Calculated properties

Crystal & Case & Method & Remark & Binding energy (positive if bound) relative to 2 separate atoms of interstitial H 5.8 Å into the amorphous Al2O3 (Fermi level at the VBM of amorphous In3GaZn2O8) [eV] & Binding energy (positive if bound) relative to 2 separate atoms of interstitial H 5.8 Å into the amorphous Al2O3 (Fermi level at mid-gap of amorphous In3GaZn2O8) [eV] \\
\hline
an O vacancy with added 2 H near the interface of amorphous Al2O3 on amorphous In3GaZn2O8 & 0.4 Å into the amorphous Al2O3 from interface 2 & r²SCAN & one site in one model; a nearby site is lower; a lower state of another sort isn't counted; includes a wider rearrangement of the stack; a lower structure may be missing; the passivant doesn't stay bonded at the defect; the defect moves or rebonds away from this site; its depth differs with its charge; not checked against measurements & -0.54 & -0.54 \\